Task: estimate the r2SCAN+rVV10 result for Bi2ThO4I2 (I4/mmm).
Answer: shear modulus G 27 GPa and Young's modulus 69 GPa

Q: What does r2SCAN+rVV10 give for NaBa₄AgAs₂Te₂ (Pmmn)?
A: The shear modulus G is 22 GPa and the Young's modulus is 55 GPa.

Q: What does PBEsol give for TiVMoN3 (R3)?
A: The shear modulus G is 260 GPa and the Young's modulus is 625 GPa.

Task: estimate the r2SCAN result for Ca₇CdO₈ (Fm-3m).
Answer: shear modulus G 77 GPa and Young's modulus 190 GPa

Q: What does r2SCAN give for scandium borate (Cmcm)?
A: The shear modulus G is 111 GPa and the Young's modulus is 279 GPa.

Q: What does r2SCAN give for NaTa₄Ni₂₀Cu₄Te₄ (P4/mmm)?
A: The shear modulus G is 27 GPa and the Young's modulus is 71 GPa.

Q: What does r2SCAN+rVV10 give for InSn₂Se₂Br (P2₁/m)?
A: The shear modulus G is 15 GPa and the Young's modulus is 39 GPa.

Q: What does r2SCAN+rVV10 give for GdIn₁₃Se₂₁ (P3)?
A: The shear modulus G is 15 GPa and the Young's modulus is 39 GPa.